DFT results

Crystal & Space group & Case & Theory & Result & experimental value \\
\hline
AlSb & P42/mnm & at 300 K & r2SCAN+rVV10 & lattice thermal conductivity (a) 15 W/(m K); lattice thermal conductivity (b) 15 W/(m K); lattice thermal conductivity (c) 22 W/(m K) & AlSb (F-43m): thermal conductivity 0.59 W/(cm K) (298 K); AlSb (zincblende, F-43m): thermal conductivity 0.56 W/(cm K) (polycrystal, 300 K, large grain) \\
Se₂S & No. 5 & T/K = 300 & r2SCAN+rVV10 & lattice thermal conductivity 1.9 W/(m K); isotopically pure lattice thermal conductivity 1.9 W/(m K); lattice thermal conductivity in 100 nm grains 1.5 W/(m K); lattice thermal diffusivity 1.3 mm²/s; isochoric heat capacity 1.49 MJ/(m³ K); heat capacity weighted anharmonic linewidth percent of frequency 2.9 & - \\